Calculated properties

When chlorine at the oxygen position (ClO) (site 1 of 3) in RuO2 (C2/m, no. 12) (1-in-24 replacement) is calculated with BEEF-vdW (remark: doubtful: it includes the strain energy of another functional's geometry), the substitutional energy is 2.09 eV.